the reaction AlI3* → AlI2* + I* on Al/Sc-terminated Al3Sc(111) precovered with 8.6 Cl per nm², 1.16 nm² cell / harmonic transition-state theory on r²SCAN+rVV10//rev-vdW-DF2 (remark: the same calculation in rev-vdW-DF2 missed its lab check on clean surfaces' barriers; the saddle has no imaginary mode on a rigid slab; may be too fast, as any rise to the separated fragments isn't counted) / log10 of the forward rate constant in s⁻¹ (200 °C): 0.9 / log10 of the forward rate constant in s⁻¹ (300 °C): 2.9 / log10 of the forward rate constant in s⁻¹ (400 °C): 4.3
adsorbed SiClCH3 splitting into adsorbed CH3 and SiCl on the C54-TiSi2(131) slab (Si/Ti-terminated, axes a < b < c) / harmonic transition-state theory on r²SCAN+rVV10//rev-vdW-DF2 (remark: the same calculation in rev-vdW-DF2 missed its lab check on barriers) / log10 of the forward rate constant in s⁻¹ (200 °C): -3.1 / log10 of the forward rate constant in s⁻¹ (300 °C): -0.5 / log10 of the forward rate constant in s⁻¹ (400 °C): 1.4 / log10 of the backward rate constant in s⁻¹ (300 °C, per site at unit coverages): -0.1
the reaction HCHO* → CH2* + O* on Ir(111) precovered with 2.5 Me-amd per nm², 1.61 nm² cell, Me-amd: N,N'-dimethylacetamidinate / harmonic transition-state theory on RPBE//rev-vdW-DF2 / log10 of the forward rate constant in s⁻¹ (200 °C): 1.7 / log10 of the forward rate constant in s⁻¹ (300 °C): 3.6 / log10 of the forward rate constant in s⁻¹ (400 °C): 5.1 / log10 of the backward rate constant in s⁻¹ (300 °C, per site at unit coverages): 3.2
H transfer to the surface (SiHCl3* → SiCl3* + H*) on the Si-terminated TaSi2(10-12) slab with a preadsorbed Br layer of 7.9 atoms nm⁻², supercell area of 1.53 nm² / harmonic transition-state theory on optB88-vdW//rev-vdW-DF2 (remark: the same calculation in rev-vdW-DF2 missed its lab check on clean surfaces' barriers; the surface itself rearranges; the layer has a lower arrangement that the search missed; the barrier may be too high, as the path starts above the reactants' lowest state; the layer rearranges into a higher form than its reference, and a lower one may exist; may include a further rebuilding of the surface; may be too fast, as any rise to the separated fragments isn't counted) / log10 of the forward rate constant in s⁻¹ (200 °C): -9.7 / log10 of the forward rate constant in s⁻¹ (300 °C): -5.8 / log10 of the forward rate constant in s⁻¹ (400 °C): -3.1
elementary step CHCHCCH(O)CH2CH2CC* + O* → CHCHCCH(O)CH2CHCC* + OH* on Rh(100) / harmonic transition-state theory on r²SCAN+rVV10//rev-vdW-DF2 (remark: the same calculation in rev-vdW-DF2 missed its lab check on barriers) / log10 of the forward rate constant in s⁻¹ (200 °C, per site at unit coverages): 0.0 / log10 of the forward rate constant in s⁻¹ (300 °C, per site at unit coverages): 2.2 / log10 of the forward rate constant in s⁻¹ (400 °C, per site at unit coverages): 3.8 / log10 of the backward rate constant in s⁻¹ (300 °C, per site at unit coverages): 6.7
splitting of surface-bound CH3C(CH3)N into surface-bound CH3C(CH2)N and one hydrogen adatom on the nickel/silicon-terminated (010) face of NiSi (b the shortest axis, c the longest) / harmonic transition-state theory on optB88-vdW//rev-vdW-DF2 (remark: the same calculation in rev-vdW-DF2 missed its lab check on barriers) / log10 of the forward rate constant in s⁻¹ (200 °C): 5.0 / log10 of the forward rate constant in s⁻¹ (300 °C): 6.2 / log10 of the forward rate constant in s⁻¹ (400 °C): 7.0 / log10 of the backward rate constant in s⁻¹ (300 °C, per site at unit coverages): 5.9
the reaction MoI4* + SiI3* → MoI3* + SiI4* on Mo/Si-terminated tetragonal MoSi2(110) / harmonic transition-state theory on rev-vdW-DF2 (remark: this method missed its lab check on barriers; close to its periodic image, so may depend on the cell's size; no saddle was found on the path) / log10 of the forward rate constant in s⁻¹ (200 °C, per site at unit coverages): 0.9 / log10 of the forward rate constant in s⁻¹ (300 °C, per site at unit coverages): 3.2 / log10 of the forward rate constant in s⁻¹ (400 °C, per site at unit coverages): 4.7 / log10 of the backward rate constant in s⁻¹ (300 °C, per site at unit coverages): 13.1
reaction RuO(dmpd)* → RuO* + dmpd* on Ru(0001), dmpd: 2,4-dimethylpentadienyl / harmonic transition-state theory on rev-vdW-DF2 (remark: this method missed its lab check on barriers; close to its periodic image, so may depend on the cell's size; the barrier may be far too high, as the path may not begin at the reactant's lowest pose; the saddle is mainly another motion than the bond's breaking) / log10 of the forward rate constant in s⁻¹ (200 °C): 3.7 / log10 of the forward rate constant in s⁻¹ (300 °C): 5.3 / log10 of the forward rate constant in s⁻¹ (400 °C): 6.4 / log10 of the backward rate constant in s⁻¹ (300 °C, per site at unit coverages): 3.9